Relaxed structures from a DFT study of these cases:
- an O vacancy with added N near the interface of amorphous HfO2 on amorphous Al2O3
- an O vacancy near the interface of amorphous HfO2 on amorphous Al2O3

They can include metastable forms and reference structures, such as a clean host or a free molecule. Learned potentials proposed many of the starting structures, and made any amorphous part.

A periodic cell (Al52Hf40NO157, charge -1), relaxed in r2SCAN:
250
Lattice="11 0 0 0 11 0 0 0 23.3476" pbc="T T T"
Al 3.339 7.168 0.008
O 0.769 4.526 0.151
Hf 0.067 6.566 0.261
Hf 1.21 9.511 0.331
O 2.426 0.179 0.523
Hf 4.705 2.305 0.452
O 9.678 3.093 0.502
O 3.781 5.455 0.521
O 7.144 7.263 0.636
Hf 8.173 1.861 0.799
Hf 4.521 9.999 0.968
Hf 8.072 8.957 1.063
O 1.768 7.621 1.154
O 10.057 8.239 1.155
O 4.441 7.83 1.328
O 8.611 0.004 1.467
O 7.481 4.969 1.583
O 0.998 1.951 1.679
O 6.328 9.842 1.778
Hf 5.356 5.831 1.874
O 4.397 1.158 2.017
O 5.063 3.769 1.977
O 10.183 5.639 2.011
Hf 0.074 3.779 2.162
O 0.875 9.886 2.338
O 7.039 1.77 2.604
O 3.428 9.94 2.638
Hf 2.341 0.734 2.767
O 1.633 4.431 3.067
Hf 2.878 8.003 3.063
Hf 10.637 8.398 3.165
O 8.439 9.051 3.161
Hf 8.434 5.272 3.321
O 3.885 6.285 3.324
Hf 7.396 10.909 3.36
O 9.547 3.486 3.54
O 6.608 6.471 3.488
Hf 5.28 2.644 3.685
O 1.143 7.222 3.677
O 3.459 1.861 4.14
O 9.396 6.976 4.188
O 1.238 0.879 4.45
O 7.099 3.993 4.352
O 8.946 0.598 4.508
O 4.509 4.244 4.639
Hf 2.592 5.168 4.639
Hf 7.435 7.948 4.739
O 6.329 9.768 4.681
O 3.171 8.561 4.941
O 10.738 9.206 4.989
Hf 8.379 2.546 5.098
O 6.444 1.596 5.184
Hf 10.742 0.154 5.519
O 1.876 3.533 5.595
Hf 5.691 5.569 5.699
O 7.705 6.093 5.821
O 5.709 7.605 5.831
O 1.276 6.08 6.036
Hf 4.61 9.315 5.995
O 4.162 0.296 6.056
Hf 2.615 1.655 6.128
O 10 5.097 6.136
Hf 10.471 7.194 6.096
O 10.249 2.125 6.243
O 8.545 8.634 6.229
O 3.769 5.909 6.457
O 1.395 0.055 6.845
O 4.31 2.842 7.031
O 8.047 3.208 6.951
Hf 0.578 4.141 7.037
Hf 5.632 1.258 7.213
O 0.867 8.239 7.314
O 9.877 10.647 7.417
Hf 8.39 5.134 7.544
O 7.705 0.861 7.598
O 6.224 5.024 7.579
Hf 7.907 9.865 7.611
O 5.86 10.13 7.632
Hf 2.499 6.989 7.653
O 3.662 8.722 7.805
O 1.565 2.45 7.859
O 9.572 6.934 7.881
Hf 9.378 1.886 8.183
O 1.472 5.349 8.391
Hf 0.596 9.965 8.373
O 10.023 3.867 8.457
O 3.829 0.795 8.618
Hf 4.835 4.025 8.687
O 5.965 2.363 8.958
O 4.096 5.894 9.33
O 10.923 0.856 9.403
O 8.366 9.235 9.369
Hf 4.257 9.928 9.393
Hf 2.201 1.649 9.611
O 8.338 5.53 9.595
O 3.107 3.527 9.73
O 2.09 10.383 9.735
O 2.187 7.341 9.893
Hf 9.4 7.4 9.875
O 10.965 8.732 9.922
O 5.739 8.44 9.957
O 8.817 2.311 10.105
Hf 2.125 5.271 10.299
O 5.859 10.949 10.305
O 0.655 3.926 10.636
Hf 9.473 4.208 10.735
Hf 5.62 1.845 10.914
O 5.592 3.924 10.856
Hf 4.511 7.152 10.879
O 10.482 6.197 11.107
Hf 7.146 9.574 11.124
O 3.717 1.465 11.23
O 3.614 8.993 11.2
Hf 10.174 0.899 11.341
Hf 1.52 8.92 11.347
O 8.246 7.857 11.47
O 1.269 1.531 11.587
O 8.276 0.216 11.774
O 3.15 5.951 11.991
O 6.004 6.459 12.06
O 0.009 10.157 12.087
Al 6.381 4.723 12.174
O 10.122 2.737 12.254
Al 0.829 3.256 12.267
N 8.231 4.92 12.372
Al 2.728 1.238 12.727
O 6.513 1.948 12.725
Al 7.702 6.854 12.826
Al 10.746 6.418 12.883
O 1.175 7.521 12.853
O 6.501 9.331 12.924
O 0.604 4.86 13.165
O 2.157 10.442 13.197
Al 8.106 1.136 13.393
O 2.233 2.97 13.358
O 4.238 0.668 13.639
Al 2.715 6.613 13.613
O 9.839 0.643 13.722
O 9.273 6.959 13.786
O 6.347 4.276 13.937
O 3.594 8.164 13.943
Al 0.376 10.612 13.877
Al 8.138 4.231 14.104
Al 5.643 1.486 14.241
Al 3.631 9.998 14.231
O 8.562 2.592 14.413
O 4.328 5.772 14.455
O 7.001 0.386 14.627
O 6.786 7.286 14.559
Al 6.808 9.589 14.624
Al 1.512 4.12 14.687
O 0.928 1.173 14.848
Al 10.256 2.039 14.916
Al 4.935 7.435 14.923
O 1.94 5.868 15.088
Al 5.181 4.451 15.216
O 10.891 9.582 15.23
O 5.169 9.447 15.33
O 10.845 3.733 15.355
O 5.147 2.618 15.543
Al 8.401 7.258 15.542
O 8.255 9.14 15.564
O 8.442 5.133 15.673
O 3.145 10.824 15.768
Al 2.252 1.352 16.006
O 2.44 3.226 15.976
O 10.046 7 16.282
O 9.753 1.159 16.367
Al 10.297 5.142 16.419
Al 9.316 10.371 16.358
Al 0.081 8.404 16.528
O 4.315 7.236 16.602
Al 2.349 6.252 16.816
O 5.805 4.852 16.874
Al 4.366 10.229 16.991
O 1.653 7.888 17.186
Al 5.565 2.29 17.282
Al 7.611 4.832 17.297
O 0.798 5.427 17.342
O 7.419 6.991 17.338
O 7.28 2.872 17.382
Al 8.565 1.67 17.538
O 5.394 0.594 17.577
O 10.338 9.639 17.642
O 8.023 10.996 17.574
O 2.53 1.553 17.724
Al 5.672 7.515 17.695
Al 2.531 3.393 17.78
O 9.586 4.433 17.923
O 3.221 5.144 17.94
O 5.521 9.214 17.962
O 2.966 10.057 18.186
O 4.44 3.121 18.461
Al 4.931 4.94 18.484
Al 6.753 10.333 18.581
Al 2.131 8.652 18.701
O 1.163 3.512 18.956
Al 0.172 5.031 19.018
O 9.174 2.058 19.124
O 7.607 5.143 19.083
O 5.361 6.57 19.129
Al 2.709 0.501 19.228
Al 8.022 7.016 19.206
Al 10.695 10.358 19.222
O 7.617 8.903 19.393
O 0.871 0.616 19.519
O 9.731 6.929 19.502
Al 8.802 3.849 19.552
O 0.702 8.992 19.695
O 3.08 7.908 19.946
O 1.12 6.248 19.963
O 6.718 0.424 20.093
Al 0.999 2.273 20.196
O 2.752 1.972 20.294
O 5.342 4.454 20.29
Al 3.974 3.201 20.397
O 9.466 10.783 20.389
Al 8.276 1.281 20.505
O 10.248 4.245 20.534
Al 0.014 7.558 20.464
O 3.806 10.641 20.518
O 7.817 3.034 20.818
Al 2.704 6.302 20.772
Al 5.775 6.124 20.95
O 7.289 7.048 20.955
O 2.975 4.524 21.122
Al 7.276 8.79 21.121
Al 4.014 8.886 21.131
Al 5.3 0.319 21.255
O 5.077 2.252 21.423
O 5.687 9.397 21.541
Al 6.391 3.51 21.632
O 4.359 6.971 21.706
O 0.488 2.425 21.906
Al 9.551 10.653 22.136
O 0.089 8.097 22.177
O 8.491 1.043 22.298
Al 10.387 3.893 22.34
O 6.456 5.129 22.371
O 1.965 6.361 22.423
O 8.392 9.334 22.413
O 9.466 5.563 22.724
O 3.146 8.978 22.77
Al 2.519 4.577 22.899
O 0.089 10.97 22.887
O 5.179 0.415 23.039
O 2.839 2.814 23.238
Al 1.36 1.57 23.284
O 6.627 2.759 23.296
Al 7.8 5.743 23.338

A periodic cell (Al52Hf40NO157, charge +3), relaxed in r2SCAN:
250
Lattice="11 0 0 0 11 0 0 0 23.3476" pbc="T T T"
Al 3.321 7.16 0.04
O 0.766 4.514 0.151
Hf 0.07 6.552 0.233
Hf 1.211 9.495 0.326
Hf 4.705 2.3 0.437
O 2.45 0.165 0.536
O 9.687 3.094 0.53
O 3.77 5.452 0.552
O 7.109 7.263 0.645
Hf 8.19 1.852 0.829
Hf 4.538 9.992 0.967
O 10.059 8.212 1.149
Hf 8.091 8.939 1.099
O 1.739 7.61 1.215
O 4.436 7.815 1.346
O 8.588 10.98 1.49
O 7.525 4.987 1.58
O 0.988 1.918 1.667
Hf 5.424 5.814 1.795
O 6.323 9.808 1.822
O 4.451 1.138 2.006
O 5.103 3.749 1.953
O 10.245 5.661 2.04
Hf 0.092 3.749 2.113
O 0.9 9.855 2.352
Hf 2.341 0.673 2.711
O 7.133 1.779 2.698
O 3.47 9.913 2.67
O 1.723 4.384 2.936
Hf 2.972 7.973 3.077
Hf 10.761 8.242 3.096
O 8.463 9.032 3.174
Hf 8.483 5.272 3.319
O 4.016 6.273 3.379
Hf 7.382 10.859 3.355
O 9.562 3.468 3.508
O 6.635 6.462 3.476
Hf 5.284 2.587 3.631
O 1.272 7.095 3.716
O 3.492 1.726 4.108
O 9.461 6.973 4.16
O 7.084 3.972 4.327
O 1.229 0.812 4.393
O 8.95 0.516 4.515
Hf 2.604 5.123 4.488
O 4.489 4.169 4.566
Hf 7.503 7.947 4.72
O 6.372 9.741 4.768
O 10.823 9.085 4.944
Hf 8.386 2.483 4.966
O 3.24 8.44 5.005
O 6.434 1.556 5.193
Hf 10.757 0.03 5.423
O 1.894 3.454 5.44
Hf 5.761 5.539 5.439
O 7.801 6.033 5.654
O 5.778 7.531 5.854
Hf 2.597 1.548 5.977
O 10.094 5.074 6.037
O 1.39 6.001 6.022
Hf 10.553 7.155 6.044
Hf 4.662 9.221 6.046
O 10.357 2.044 6.145
O 4.143 0.185 6.158
O 8.6 8.598 6.235
O 3.897 5.608 6.605
O 4.229 2.694 6.808
O 1.426 10.951 6.783
O 8.189 3.117 6.855
Hf 0.682 4.074 6.872
Hf 5.643 1.223 7.15
O 6.324 4.925 7.336
O 0.941 8.141 7.281
Hf 8.427 5.087 7.351
O 9.912 10.617 7.405
O 7.716 0.818 7.614
Hf 2.555 6.893 7.619
Hf 7.922 9.828 7.592
O 5.882 10.088 7.739
O 1.627 2.375 7.787
O 9.615 6.9 7.831
O 3.727 8.603 7.869
Hf 9.469 1.75 7.988
Hf 4.652 4.159 8.131
O 10.129 3.813 8.292
O 1.675 5.123 8.314
Hf 0.69 9.871 8.292
O 5.899 2.562 8.745
O 3.969 0.816 8.848
O 4.114 5.923 9.273
O 0.132 0.69 9.37
O 8.384 5.457 9.421
O 8.349 9.264 9.41
Hf 2.155 1.551 9.538
Hf 4.323 9.833 9.459
O 3.351 3.376 9.632
O 2.171 10.226 9.718
O 1.944 7.15 9.805
Hf 9.357 7.371 9.833
O 10.913 8.698 9.879
O 9.217 2.156 9.986
O 5.843 8.414 10.076
Hf 9.754 4.159 10.211
Hf 2.311 5.175 10.213
O 5.74 0.004 10.584
Hf 5.158 2.062 10.556
O 0.856 3.744 10.593
O 5.449 4.054 10.9
Hf 4.762 6.936 10.905
O 10.466 6.021 10.962
O 3.609 8.669 11.132
Hf 7.185 9.662 11.119
Hf 10.223 0.554 11.243
Hf 1.517 8.65 11.229
O 3.371 1.481 11.284
O 8.37 7.861 11.543
O 8.237 0.307 11.745
O 0.922 1.527 11.838
N 8.201 4.228 11.767
O 8.854 3.183 12.014
O 3.217 5.933 11.963
O 6.236 6.277 12.123
O 10.997 9.963 12.132
Al 1.076 3.225 12.251
Al 6.334 4.409 12.318
O 6.336 2.349 12.617
Al 10.704 6.149 12.723
O 1.092 7.295 12.79
Al 2.69 1.204 12.869
Al 7.463 7.265 12.997
O 6.778 9.056 13.013
O 0.431 4.58 13.126
Al 8.083 1.505 13.191
O 2.103 10.516 13.296
O 9.908 1.017 13.44
O 2.351 2.972 13.419
O 8.997 6.028 13.439
O 4.251 0.663 13.648
Al 2.779 6.603 13.623
Al 0.348 10.731 13.859
O 3.528 8.21 13.997
Al 5.586 1.657 14.121
O 6.64 4.574 14.056
O 8.642 2.885 14.349
Al 3.577 10.037 14.295
O 7.01 0.582 14.366
Al 8.356 4.607 14.406
O 4.397 5.886 14.463
Al 6.805 9.829 14.621
Al 1.487 4.082 14.774
O 6.806 7.267 14.773
O 0.848 1.256 14.926
Al 10.224 2.174 14.957
O 1.944 5.821 15.044
Al 4.916 7.575 15.026
Al 5.338 4.64 15.247
O 10.74 9.73 15.18
O 5.182 9.521 15.279
O 5.183 2.826 15.426
O 10.788 3.871 15.451
O 8.15 9.275 15.634
O 3.073 10.838 15.806
O 2.377 3.199 16.039
O 8.427 5.291 16.005
Al 8.155 7.449 16.009
Al 2.177 1.349 16.105
O 9.952 7.168 16.161
O 9.571 1.238 16.286
Al 9.28 10.454 16.397
Al 0.063 8.531 16.468
Al 10.249 5.273 16.557
O 4.299 7.354 16.679
Al 2.296 6.306 16.806
O 5.838 4.935 16.955
O 1.633 7.984 17.105
Al 4.33 10.345 17.051
Al 5.502 2.408 17.197
O 5.341 0.732 17.366
O 7.244 2.894 17.39
O 0.742 5.596 17.395
Al 7.593 4.703 17.467
Al 8.502 1.689 17.604
O 7.326 7.228 17.563
O 10.355 9.737 17.624
O 8.018 0.008 17.663
O 2.518 1.561 17.793
Al 2.561 3.399 17.824
O 3.195 5.194 17.885
Al 5.569 7.645 17.864
O 9.63 4.439 18.039
O 5.502 9.361 18.05
O 2.951 10.097 18.228
O 4.407 3.183 18.447
Al 4.875 5 18.517
Al 2.11 8.676 18.687
Al 6.842 10.293 18.731
O 1.189 3.565 18.965
Al 0.193 5.061 19.075
O 9.139 2.094 19.162
O 7.629 5.172 19.169
O 5.296 6.602 19.222
Al 10.692 10.404 19.247
Al 2.684 0.52 19.301
Al 7.998 7.034 19.346
O 9.713 6.959 19.549
O 0.852 0.663 19.56
O 7.613 8.903 19.556
Al 8.854 3.882 19.657
O 0.682 9.018 19.673
O 3.063 7.942 19.948
O 1.119 6.293 19.993
O 6.705 0.47 20.125
Al 0.998 2.328 20.219
O 2.75 2.008 20.331
O 5.364 4.45 20.304
Al 3.979 3.224 20.437
O 9.452 10.803 20.407
Al 0.012 7.602 20.477
Al 8.28 1.305 20.565
O 10.314 4.257 20.586
O 3.789 10.663 20.566
Al 2.694 6.34 20.804
O 7.874 3.078 20.922
Al 5.721 6.111 21.025
O 2.986 4.559 21.135
O 7.259 7.012 21.07
Al 3.981 8.907 21.159
Al 5.292 0.332 21.284
Al 7.24 8.757 21.266
O 5.08 2.267 21.46
O 5.654 9.399 21.599
Al 6.402 3.511 21.682
O 4.319 6.988 21.741
O 0.477 2.416 21.925
O 0.113 8.131 22.189
Al 9.565 10.647 22.153
O 8.502 1.03 22.339
Al 10.393 3.874 22.369
O 6.373 5.118 22.466
O 1.948 6.363 22.457
O 8.413 9.326 22.462
O 9.461 5.561 22.731
O 3.121 8.968 22.802
Al 2.52 4.57 22.917
O 0.107 10.971 22.899
O 5.205 0.413 23.058
O 2.833 2.807 23.238
Al 1.359 1.546 23.272
O 6.645 2.737 23.333
Al 7.797 5.763 23.317

A periodic cell (Al52Hf40NO157, charge +4, net moment 1 μB), relaxed in r2SCAN:
250
Lattice="11 0 0 0 11 0 0 0 23.3476" pbc="T T T"
Al 7.832 5.721 0.011
Al 3.354 7.158 0.038
O 0.797 4.506 0.156
Hf 0.103 6.54 0.263
Hf 1.233 9.484 0.338
Hf 4.72 2.285 0.443
O 9.704 3.075 0.524
O 3.811 5.447 0.537
O 2.465 0.15 0.561
O 7.146 7.247 0.62
Hf 8.201 1.837 0.831
Hf 4.542 9.992 0.996
Hf 8.106 8.925 1.085
O 1.789 7.598 1.19
O 10.09 8.215 1.161
O 4.452 7.821 1.359
O 8.616 10.969 1.482
O 7.512 4.973 1.609
O 1.006 1.914 1.681
Hf 5.412 5.809 1.833
O 6.347 9.807 1.802
O 4.456 1.135 2.021
O 5.097 3.744 1.956
O 10.23 5.637 2.039
Hf 0.087 3.739 2.131
O 0.936 9.838 2.368
Hf 2.352 0.677 2.747
O 7.132 1.771 2.684
O 3.499 9.919 2.724
O 1.714 4.386 2.948
Hf 2.952 7.985 3.094
Hf 10.727 8.289 3.135
O 8.464 9.022 3.173
Hf 8.48 5.27 3.346
Hf 7.391 10.857 3.348
O 3.987 6.278 3.374
O 9.562 3.472 3.537
O 6.625 6.465 3.501
Hf 5.283 2.598 3.642
O 1.24 7.123 3.69
O 3.481 1.765 4.132
O 9.456 6.976 4.188
O 7.078 3.976 4.34
O 1.242 0.809 4.435
O 8.95 0.52 4.512
Hf 2.594 5.123 4.498
O 4.49 4.191 4.575
Hf 7.485 7.95 4.733
O 6.349 9.744 4.744
Hf 8.374 2.485 4.994
O 10.807 9.115 4.982
O 3.217 8.394 5.058
O 6.42 1.57 5.191
Hf 10.745 0.066 5.459
O 1.857 3.484 5.476
Hf 5.756 5.546 5.482
O 7.791 6.033 5.685
O 5.762 7.547 5.873
Hf 2.59 1.602 6.024
O 1.385 6.037 6.015
Hf 4.651 9.254 6.035
O 10.081 5.121 6.107
Hf 10.511 7.197 6.089
O 4.122 0.216 6.168
O 10.307 2.054 6.16
O 8.578 8.623 6.245
O 3.885 5.611 6.628
O 1.409 0.008 6.857
O 4.231 2.756 6.862
O 8.147 3.156 6.872
Hf 0.666 4.136 6.926
Hf 5.63 1.255 7.149
O 0.906 8.172 7.318
O 6.321 5.01 7.414
Hf 8.411 5.111 7.415
O 9.901 10.627 7.433
O 7.704 0.821 7.554
Hf 2.582 6.929 7.556
Hf 7.911 9.838 7.625
O 1.603 2.449 7.825
O 5.862 10.115 7.752
O 9.535 6.944 7.872
O 3.695 8.662 7.868
Hf 9.422 1.775 8.01
Hf 4.702 4.192 8.243
O 10.103 3.804 8.317
Hf 0.661 9.901 8.329
O 1.511 5.32 8.394
O 5.897 2.547 8.752
O 3.916 0.875 8.871
O 3.953 6.03 9.242
O 0.027 0.762 9.423
Hf 4.293 9.9 9.448
O 8.37 5.453 9.534
O 8.4 9.358 9.463
Hf 2.072 1.61 9.594
O 3.294 3.455 9.675
O 2.117 10.327 9.762
O 1.928 7.35 9.892
Hf 9.357 7.364 9.876
O 10.985 8.613 9.931
O 9.005 2.199 9.991
O 5.842 8.47 10.073
Hf 9.69 4.118 10.264
Hf 2.216 5.158 10.252
O 5.711 0.057 10.593
Hf 5.085 2.095 10.561
O 0.844 3.671 10.563
O 5.514 4.21 10.645
Hf 4.759 6.967 10.863
O 10.505 6.017 10.969
O 3.594 8.69 11.098
Hf 7.17 9.709 11.127
Hf 10.105 0.787 11.285
O 3.304 1.509 11.299
Hf 1.485 8.905 11.385
O 8.329 7.893 11.52
O 8.145 0.414 11.871
O 0.886 1.515 11.92
O 3.195 5.996 11.909
O 6.224 6.283 12.091
O 10.848 10.068 12.066
O 9.92 3.037 12.25
Al 6.117 4.431 12.246
Al 0.829 3.286 12.309
N 8.878 3.971 12.306
O 5.878 2.551 12.532
Al 10.698 6.293 12.734
O 1.073 7.461 12.817
Al 2.524 1.242 12.862
Al 7.469 7.261 12.988
O 6.745 9.054 13
O 0.653 4.859 13.113
O 2.035 10.371 13.166
O 2.225 3.015 13.39
Al 8.158 1.246 13.48
O 9.03 6.253 13.509
Al 2.7 6.612 13.574
O 4.062 0.676 13.681
O 9.847 0.765 13.685
O 6.692 4.564 13.93
Al 0.296 10.635 13.853
Al 5.419 1.689 14.036
O 3.513 8.178 13.962
Al 8.451 4.484 14.164
O 6.79 0.55 14.34
Al 3.505 9.997 14.268
O 4.398 5.827 14.376
O 8.553 2.696 14.464
Al 6.727 9.77 14.628
Al 1.525 4.132 14.725
O 0.912 1.196 14.83
O 6.745 7.271 14.763
Al 10.254 2.099 14.983
Al 4.872 7.514 14.983
Al 5.393 4.621 15.148
O 1.975 5.863 15.08
O 10.785 9.648 15.226
O 10.769 3.857 15.316
O 5.114 9.483 15.286
O 5.158 2.827 15.395
O 8.159 9.268 15.559
O 2.994 10.745 15.799
O 8.455 5.176 15.86
Al 8.162 7.421 15.912
O 2.328 3.184 16.019
Al 2.184 1.316 16.065
O 9.94 7.13 16.181
O 9.71 1.187 16.38
Al 10.24 5.28 16.444
Al 9.319 10.397 16.39
Al 0.072 8.469 16.523
O 4.281 7.28 16.648
Al 2.314 6.286 16.817
O 5.849 4.923 16.88
Al 4.308 10.275 17.007
Al 5.479 2.342 17.144
O 1.631 7.931 17.168
O 5.311 0.671 17.347
O 7.231 2.82 17.336
Al 7.572 4.594 17.279
O 0.708 5.54 17.364
O 7.367 7.215 17.503
Al 8.505 1.631 17.572
O 7.987 10.972 17.575
O 10.335 9.672 17.664
O 2.526 1.535 17.755
Al 2.535 3.367 17.802
Al 5.587 7.594 17.798
O 3.173 5.155 17.898
O 9.584 4.43 18.012
O 5.505 9.302 18.015
O 2.963 10.069 18.226
O 4.428 3.159 18.399
Al 4.87 4.965 18.445
Al 2.134 8.656 18.717
Al 6.815 10.289 18.672
O 1.144 3.542 18.941
O 7.788 5.107 19.002
O 9.142 2.044 19.129
Al 0.219 5.097 19.085
O 5.339 6.542 19.154
Al 8.088 7.134 19.239
Al 2.718 0.506 19.275
Al 10.722 10.387 19.26
O 9.793 6.906 19.491
O 7.691 8.944 19.497
O 0.887 0.646 19.558
Al 8.908 3.771 19.662
O 0.711 9.006 19.706
O 3.12 7.927 19.945
O 1.182 6.288 19.984
O 6.713 0.464 20.077
Al 1.037 2.308 20.216
O 5.486 4.42 20.227
O 2.792 2.025 20.27
Al 4.05 3.209 20.391
O 9.485 10.802 20.416
Al 0.054 7.577 20.492
Al 8.287 1.255 20.556
O 10.327 4.261 20.572
O 3.809 10.665 20.557
Al 2.761 6.332 20.802
O 7.905 3.041 20.91
O 7.302 7 20.913
Al 5.769 6.097 20.986
O 3.09 4.555 21.114
Al 7.287 8.744 21.21
Al 4.021 8.908 21.154
Al 5.319 0.32 21.274
O 5.118 2.259 21.445
O 5.706 9.395 21.533
Al 6.444 3.491 21.684
O 4.381 6.978 21.726
O 0.508 2.415 21.917
O 0.13 8.094 22.197
Al 9.581 10.636 22.167
O 8.485 0.999 22.336
Al 10.423 3.874 22.376
O 6.456 5.119 22.405
O 1.993 6.339 22.44
O 8.442 9.293 22.438
O 9.49 5.545 22.738
O 3.16 8.964 22.793
Al 2.559 4.562 22.905
O 0.126 10.963 22.906
O 5.205 0.393 23.051
O 2.855 2.793 23.225
Al 1.376 1.538 23.288
O 6.658 2.738 23.336
